Relaxed structures from a DFT study of Zr on Si's site at the Lomer edge dislocation in Si (Fd-3m)

They can include metastable forms and reference structures, such as a clean host or a free molecule. Learned potentials proposed many of the starting structures, and made any amorphous part.

The defect in the dipole's cell (Si559Zr, charge -2), relaxed in r2SCAN:
560
Lattice="19.118 -19.3038 -1.9265 19.1181 19.3038 1.9234 0 0 15.3992" pbc="T T T"
Si 19.209 -17.246 0
Si 21.223 -15.867 -0.001
Si 17.412 -15.821 0.009
Si 15.895 -11.682 -0.001
Si 19.635 -11.736 0
Si 23.472 -11.739 -0.001
Si 12.126 -11.558 0
Si 25.448 -10.377 0
Si 10.193 -10.294 -0.001
Si 14.05 -10.295 -0.001
Si 17.785 -10.32 -0.001
Si 21.558 -10.345 -0.001
Si 8.277 -6.474 0
Si 12.119 -6.473 -0.001
Si 15.83 -6.309 -0.001
Si 19.532 -6.197 -0.001
Si 23.396 -6.169 -0.001
Si 27.323 -6.088 0.017
Si 31.296 -6.084 0.016
Si 10.198 -5.24 -0.001
Si 6.495 -5.025 0
Si 13.902 -5.022 -0.001
Si 17.582 -4.814 -0.002
Si 21.392 -4.805 -0.003
Si 25.282 -4.738 -0.009
Si 29.306 -4.716 0.032
Si 33.341 -4.737 -0.009
Si 9.01 -1.246 -0.001
Si 11.392 -1.243 0
Si 5.421 -0.765 0.001
Si 14.979 -0.764 -0.001
Si 1.555 -0.705 0.001
Si 18.836 -0.709 0
Si 22.694 -0.666 -0.001
Si 35.926 -0.658 -0.002
Si 26.545 -0.492 0.008
Si 32.071 -0.485 0.009
Si 18.851 -18.593 1.923
Si 17.593 -14.472 1.931
Si 21.4 -14.497 1.925
Si 19.542 -13.099 1.927
Si 23.401 -13.139 1.925
Si 15.825 -12.995 1.924
Si 10.196 -9.013 1.924
Si 14.053 -9.01 1.924
Si 17.785 -8.984 1.924
Si 21.556 -8.955 1.924
Si 25.438 -8.955 1.934
Si 29.312 -8.933 1.924
Si 8.264 -7.749 1.925
Si 12.128 -7.748 1.924
Si 15.896 -7.622 1.924
Si 19.63 -7.564 1.924
Si 23.472 -7.572 1.923
Si 27.357 -7.517 1.935
Si 10.2 -3.993 1.924
Si 6.588 -3.723 1.925
Si 13.813 -3.72 1.924
Si 17.394 -3.458 1.923
Si 21.214 -3.434 1.922
Si 25.154 -3.342 1.916
Si 33.466 -3.34 1.916
Si 29.306 -3.103 1.872
Si 8.511 -2.479 1.924
Si 11.889 -2.478 1.924
Si 4.992 -2.099 1.925
Si 15.411 -2.098 1.923
Si 19.203 -2.053 1.923
Si 23.055 -2.021 1.919
Si 35.573 -2.016 1.919
Si 27.035 -1.882 1.896
Si 31.584 -1.88 1.896
Si 7.948 1.895 1.925
Si 12.45 1.896 1.925
Si 3.947 2.022 1.926
Si 16.44 2.026 1.925
Si 20.289 2.058 1.925
Si 24.059 2.127 1.942
Si 34.556 2.13 1.942
Si 27.622 2.471 1.915
Si 30.994 2.473 1.916
Si 10.2 3.11 1.925
Si 6.052 3.341 1.925
Si 14.343 3.344 1.925
Si 18.282 3.438 1.925
Si 22.087 3.481 1.934
Si 25.694 3.714 1.922
Si 32.921 3.717 1.922
Si 29.308 3.991 1.922
Si 8.259 7.479 1.925
Si 12.13 7.479 1.925
Si 16.035 7.565 1.926
Si 19.87 7.568 1.925
Si 23.61 7.62 1.923
Si 27.379 7.745 1.923
Si 10.196 8.922 1.926
Si 14.06 8.928 1.927
Si 17.949 8.96 1.925
Si 21.721 8.982 1.923
Si 25.454 9.007 1.924
Si 23.685 12.992 1.923
Si 16.111 13.139 1.925
Si 19.98 13.107 1.925
Si 18.119 14.497 1.923
Si 21.933 14.487 1.923
Si 19.2 -17.25 3.848
Si 21.217 -15.87 3.847
Si 17.394 -15.838 3.848
Si 15.893 -11.681 3.849
Si 19.638 -11.731 3.849
Si 12.126 -11.557 3.849
Si 10.193 -10.293 3.849
Si 14.05 -10.294 3.849
Si 17.784 -10.32 3.849
Si 21.56 -10.342 3.849
Si 8.277 -6.473 3.849
Si 12.12 -6.472 3.849
Si 15.833 -6.308 3.849
Si 19.538 -6.195 3.848
Si 23.401 -6.168 3.847
Si 27.35 -6.036 3.838
Si 31.271 -6.033 3.838
Si 10.198 -5.239 3.849
Si 6.493 -5.024 3.849
Si 13.904 -5.022 3.849
Si 17.586 -4.814 3.848
Si 21.4 -4.804 3.847
Si 25.29 -4.736 3.844
Si 33.334 -4.735 3.844
Si 29.31 -4.554 3.827
Si 9.01 -1.246 3.849
Si 11.392 -1.243 3.849
Si 5.416 -0.766 3.85
Si 14.985 -0.765 3.848
Si 1.543 -0.709 3.85
Si 18.849 -0.712 3.849
Si 22.715 -0.675 3.847
Si 35.905 -0.666 3.846
Si 26.651 -0.549 3.839
Si 31.963 -0.545 3.838
Si 7.552 0.543 3.849
Si 12.85 0.547 3.849
Si 3.608 0.667 3.85
Si 16.789 0.675 3.848
Si 20.655 0.713 3.847
Si 24.513 0.772 3.848
Si 34.101 0.773 3.846
Si 28.114 1.238 3.844
Si 30.5 1.241 3.844
Si 25.606 5.018 3.847
Si 33.013 5.021 3.846
Si 29.31 5.235 3.848
Si 23.675 6.306 3.848
Si 27.388 6.469 3.849
Si 31.231 6.471 3.848
Si 21.724 10.318 3.849
Si 25.457 10.292 3.848
Si 17.952 10.35 3.849
Si 16.037 11.734 3.849
Si 19.88 11.74 3.849
Si 23.614 11.68 3.848
Si 22.122 15.844 3.848
Si 18.295 15.87 3.847
Si 20.314 17.252 3.848
Si 23.47 -11.741 3.853
Si 25.446 -10.379 3.856
Si 10.197 4.572 3.85
Si 6.176 4.739 3.85
Si 14.215 4.741 3.85
Si 18.103 4.807 3.85
Si 21.907 4.828 3.856
Si 8.237 6.034 3.851
Si 12.158 6.036 3.851
Si 16.108 6.167 3.851
Si 19.961 6.205 3.853
Si 14.068 10.35 3.86
Si 12.153 11.79 3.86
Si 18.851 -18.593 5.773
Si 17.591 -14.474 5.765
Si 21.397 -14.501 5.772
Si 19.541 -13.1 5.769
Si 23.396 -13.146 5.772
Si 15.824 -12.996 5.773
Si 10.196 -9.013 5.774
Si 14.053 -9.009 5.774
Si 17.787 -8.983 5.773
Si 21.559 -8.953 5.773
Si 25.453 -8.931 5.773
Si 29.311 -8.922 5.772
Si 8.263 -7.749 5.774
Si 12.128 -7.747 5.774
Si 15.898 -7.622 5.774
Si 19.634 -7.563 5.773
Si 23.476 -7.567 5.773
Si 27.382 -7.474 5.773
Si 10.2 -3.993 5.774
Si 6.588 -3.722 5.774
Si 13.814 -3.72 5.774
Si 17.397 -3.458 5.773
Si 21.219 -3.435 5.773
Si 25.162 -3.343 5.773
Si 33.459 -3.341 5.772
Si 29.307 -3.106 5.773
Si 8.511 -2.479 5.773
Si 11.889 -2.478 5.774
Si 4.99 -2.1 5.775
Si 15.413 -2.098 5.773
Si 19.208 -2.054 5.773
Si 23.061 -2.024 5.773
Si 35.567 -2.019 5.772
Si 27.052 -1.89 5.772
Si 31.567 -1.888 5.772
Si 7.946 1.893 5.774
Si 12.451 1.894 5.774
Si 3.943 2.02 5.774
Si 16.445 2.023 5.773
Si 20.298 2.053 5.773
Si 24.088 2.101 5.773
Si 34.524 2.103 5.771
Si 27.618 2.471 5.772
Si 30.997 2.472 5.773
Si 10.2 3.109 5.774
Si 6.05 3.339 5.774
Si 14.345 3.342 5.774
Si 18.289 3.434 5.773
Si 22.104 3.464 5.773
Si 25.695 3.716 5.772
Si 32.919 3.719 5.772
Si 29.307 3.987 5.772
Si 8.26 7.481 5.776
Si 12.13 7.481 5.777
Si 16.036 7.564 5.779
Si 19.867 7.572 5.774
Si 23.612 7.62 5.773
Si 27.379 7.745 5.773
Si 10.196 8.927 5.776
Si 14.062 8.925 5.783
Si 17.947 8.962 5.775
Si 21.722 8.982 5.774
Si 25.455 9.008 5.773
Si 23.682 12.993 5.773
Si 16.107 13.14 5.773
Si 19.975 13.109 5.773
Si 18.111 14.499 5.772
Si 21.929 14.487 5.773
Si 19.207 -17.247 7.696
Si 21.222 -15.869 7.697
Si 17.411 -15.822 7.687
Si 15.895 -11.682 7.698
Si 19.634 -11.736 7.696
Si 23.47 -11.742 7.692
Si 12.126 -11.558 7.698
Si 25.446 -10.379 7.688
Si 10.193 -10.295 7.698
Si 14.05 -10.295 7.698
Si 17.784 -10.321 7.697
Si 21.557 -10.346 7.696
Si 8.277 -6.473 7.699
Si 12.12 -6.472 7.699
Si 15.833 -6.308 7.698
Si 19.538 -6.196 7.698
Si 23.401 -6.168 7.699
Si 27.35 -6.035 7.708
Si 31.271 -6.033 7.707
Si 10.198 -5.239 7.699
Si 6.493 -5.024 7.699
Si 13.904 -5.022 7.698
Si 17.586 -4.814 7.698
Si 21.4 -4.804 7.699
Si 25.29 -4.736 7.702
Si 33.334 -4.735 7.701
Si 29.31 -4.554 7.718
Si 9.01 -1.246 7.698
Si 11.392 -1.243 7.699
Si 5.416 -0.767 7.699
Si 14.985 -0.765 7.698
Si 1.543 -0.709 7.699
Si 18.849 -0.712 7.698
Si 22.715 -0.675 7.699
Si 35.904 -0.666 7.697
Si 26.651 -0.55 7.706
Si 31.963 -0.545 7.706
Si 7.552 0.543 7.699
Si 12.85 0.546 7.699
Si 3.608 0.667 7.699
Si 16.789 0.674 7.698
Si 20.655 0.713 7.698
Si 24.513 0.772 7.698
Si 34.101 0.773 7.697
Si 28.114 1.238 7.7
Si 30.499 1.241 7.701
Si 10.197 4.57 7.698
Si 6.176 4.737 7.698
Si 14.216 4.739 7.698
Si 18.107 4.803 7.697
Si 21.908 4.828 7.69
Si 25.606 5.018 7.699
Si 33.013 5.02 7.698
Si 29.31 5.235 7.696
Si 8.237 6.032 7.698
Si 12.158 6.034 7.699
Si 16.113 6.16 7.698
Si 19.962 6.204 7.694
Si 23.676 6.305 7.697
Si 27.388 6.469 7.697
Si 31.23 6.47 7.696
Si 21.722 10.32 7.698
Si 25.457 10.293 7.698
Si 14.052 10.374 7.699
Si 17.949 10.352 7.699
Si 16.033 11.74 7.699
Si 19.877 11.741 7.698
Si 23.613 11.68 7.698
Si 12.127 11.831 7.699
Si 22.119 15.844 7.698
Si 18.291 15.869 7.698
Si 20.31 17.251 7.698
Si 18.864 -18.59 9.623
Si 17.591 -14.476 9.621
Si 21.401 -14.497 9.621
Si 19.54 -13.101 9.622
Si 23.401 -13.139 9.62
Si 15.826 -12.995 9.623
Si 10.196 -9.014 9.623
Si 14.053 -9.011 9.623
Si 17.785 -8.985 9.622
Si 21.555 -8.957 9.621
Si 25.438 -8.956 9.61
Si 29.312 -8.933 9.621
Si 8.264 -7.75 9.624
Si 12.128 -7.749 9.623
Si 15.896 -7.623 9.623
Si 19.631 -7.565 9.622
Si 23.472 -7.573 9.621
Si 27.356 -7.516 9.61
Si 10.2 -3.993 9.624
Si 6.588 -3.723 9.624
Si 13.812 -3.72 9.623
Si 17.394 -3.458 9.623
Si 21.214 -3.434 9.624
Si 25.154 -3.342 9.629
Si 33.466 -3.34 9.629
Si 8.511 -2.479 9.623
Si 11.889 -2.479 9.624
Si 4.992 -2.1 9.625
Si 15.411 -2.098 9.623
Si 19.203 -2.053 9.624
Si 23.055 -2.021 9.627
Si 35.573 -2.017 9.625
Si 27.034 -1.882 9.648
Si 31.584 -1.88 9.648
Si 7.947 1.894 9.623
Si 12.45 1.895 9.623
Si 3.947 2.022 9.623
Si 16.441 2.025 9.622
Si 20.291 2.056 9.622
Si 24.058 2.127 9.603
Si 34.555 2.129 9.602
Si 27.622 2.471 9.629
Si 30.994 2.473 9.63
Si 10.2 3.109 9.623
Si 6.052 3.34 9.623
Si 14.343 3.343 9.623
Si 18.284 3.436 9.623
Si 22.087 3.48 9.612
Si 25.694 3.714 9.623
Si 32.921 3.717 9.623
Si 29.307 3.991 9.623
Si 8.26 7.481 9.621
Si 12.13 7.481 9.621
Si 16.036 7.563 9.618
Si 19.87 7.567 9.621
Si 23.61 7.62 9.622
Si 27.379 7.744 9.622
Si 10.196 8.927 9.622
Si 14.063 8.925 9.615
Si 17.949 8.959 9.622
Si 21.721 8.982 9.622
Si 25.455 9.007 9.622
Si 23.682 12.993 9.622
Si 16.107 13.14 9.625
Si 19.975 13.109 9.623
Si 18.111 14.499 9.624
Si 21.929 14.487 9.623
Si 29.306 -3.103 9.673
Si 19.209 -17.245 11.548
Si 21.224 -15.866 11.547
Si 17.407 -15.827 11.548
Si 15.895 -11.682 11.548
Si 19.635 -11.736 11.548
Si 23.472 -11.739 11.546
Si 12.127 -11.558 11.548
Si 25.448 -10.377 11.545
Si 10.193 -10.295 11.549
Si 14.051 -10.295 11.548
Si 17.785 -10.32 11.548
Si 21.558 -10.345 11.547
Si 8.277 -6.475 11.548
Si 12.119 -6.473 11.548
Si 15.83 -6.309 11.548
Si 19.533 -6.197 11.546
Si 23.396 -6.17 11.546
Si 27.323 -6.087 11.528
Si 31.295 -6.083 11.529
Si 10.198 -5.24 11.548
Si 6.495 -5.025 11.548
Si 13.902 -5.023 11.548
Si 17.582 -4.814 11.548
Si 21.393 -4.806 11.549
Si 29.307 -4.713 11.515
Si 9.01 -1.246 11.548
Si 11.392 -1.244 11.549
Si 5.421 -0.765 11.549
Si 14.979 -0.764 11.547
Si 1.555 -0.706 11.548
Si 18.837 -0.709 11.546
Si 22.694 -0.667 11.547
Si 35.925 -0.658 11.546
Si 26.545 -0.492 11.537
Si 32.07 -0.485 11.536
Si 7.554 0.544 11.549
Si 12.847 0.548 11.548
Si 3.615 0.669 11.549
Si 16.781 0.676 11.547
Si 20.641 0.716 11.548
Si 24.463 0.816 11.523
Si 34.152 0.818 11.522
Si 10.197 4.572 11.547
Si 6.176 4.739 11.547
Si 14.215 4.741 11.547
Si 18.103 4.807 11.547
Si 21.909 4.826 11.545
Si 25.604 5.018 11.547
Si 33.015 5.021 11.547
Si 29.31 5.238 11.547
Si 8.237 6.034 11.547
Si 12.158 6.036 11.547
Si 16.107 6.167 11.546
Si 19.962 6.203 11.547
Si 23.674 6.306 11.547
Si 27.387 6.469 11.547
Si 31.232 6.471 11.546
Si 17.953 10.349 11.547
Si 21.724 10.318 11.547
Si 25.457 10.291 11.547
Si 14.067 10.35 11.537
Si 16.037 11.733 11.548
Si 19.88 11.739 11.547
Si 23.614 11.679 11.547
Si 12.152 11.791 11.538
Si 22.122 15.844 11.548
Si 18.295 15.87 11.55
Si 20.314 17.252 11.548
Si 25.282 -4.738 11.553
Si 33.341 -4.738 11.553
Si 28.105 1.223 11.552
Si 30.508 1.227 11.552
Si 18.865 -18.589 13.474
Si 17.591 -14.476 13.475
Si 21.401 -14.497 13.473
Si 19.54 -13.101 13.474
Si 23.4 -13.139 13.472
Si 15.826 -12.995 13.473
Si 10.196 -9.014 13.473
Si 14.053 -9.01 13.473
Si 17.786 -8.984 13.473
Si 21.557 -8.955 13.472
Si 25.445 -8.947 13.472
Si 29.311 -8.937 13.472
Si 8.263 -7.75 13.474
Si 12.128 -7.748 13.473
Si 15.897 -7.622 13.473
Si 19.632 -7.564 13.473
Si 23.474 -7.571 13.472
Si 27.369 -7.508 13.472
Si 10.2 -3.994 13.473
Si 6.594 -3.724 13.474
Si 13.807 -3.721 13.473
Si 17.378 -3.459 13.472
Si 21.172 -3.436 13.472
Si 25.065 -3.333 13.472
Si 33.558 -3.332 13.472
Zr 29.313 -2.922 13.477
Si 8.513 -2.479 13.473
Si 11.886 -2.478 13.474
Si 5.002 -2.099 13.474
Si 15.401 -2.097 13.473
Si 19.179 -2.051 13.473
Si 23 -2.028 13.473
Si 35.63 -2.023 13.472
Si 26.828 -1.788 13.472
Si 31.8 -1.78 13.472
Si 7.948 1.895 13.473
Si 12.449 1.896 13.473
Si 3.948 2.023 13.474
Si 16.439 2.026 13.473
Si 20.289 2.059 13.473
Si 24.066 2.121 13.472
Si 34.548 2.124 13.471
Si 27.622 2.473 13.472
Si 30.994 2.475 13.472
Si 10.2 3.11 13.473
Si 6.052 3.341 13.473
Si 14.342 3.345 13.473
Si 18.281 3.439 13.473
Si 22.091 3.475 13.473
Si 25.694 3.715 13.472
Si 32.921 3.718 13.472
Si 29.308 3.992 13.472
Si 8.259 7.479 13.472
Si 12.13 7.479 13.473
Si 16.034 7.565 13.473
Si 19.869 7.568 13.473
Si 23.61 7.62 13.472
Si 27.378 7.744 13.472
Si 10.196 8.922 13.473
Si 14.06 8.928 13.471
Si 17.949 8.959 13.473
Si 21.72 8.982 13.472
Si 25.454 9.007 13.472
Si 23.685 12.992 13.472
Si 16.111 13.138 13.473
Si 19.98 13.107 13.472
Si 18.119 14.497 13.474
Si 21.933 14.486 13.473
Si 7.555 0.544 15.399
Si 12.847 0.548 15.399
Si 3.616 0.669 15.4
Si 16.781 0.677 15.399
Si 20.64 0.717 15.398
Si 24.463 0.815 15.422
Si 34.153 0.819 15.422
Si 28.106 1.223 15.392
Si 30.508 1.227 15.392
Si 10.197 4.572 15.399
Si 6.176 4.739 15.399
Si 14.215 4.741 15.399
Si 18.103 4.807 15.399
Si 21.909 4.826 15.4
Si 25.604 5.018 15.397
Si 33.016 5.021 15.397
Si 29.31 5.238 15.397
Si 8.237 6.034 15.399
Si 12.158 6.036 15.399
Si 16.108 6.167 15.399
Si 19.962 6.203 15.399
Si 23.674 6.306 15.397
Si 27.387 6.469 15.398
Si 31.232 6.471 15.397
Si 17.951 10.35 15.399
Si 21.723 10.319 15.398
Si 25.457 10.292 15.398
Si 14.06 10.359 15.399
Si 16.035 11.735 15.399
Si 19.878 11.74 15.398
Si 23.614 11.679 15.397
Si 12.139 11.798 15.399
Si 22.139 15.842 15.398
Si 18.338 15.868 15.398
Si 20.339 17.253 15.398
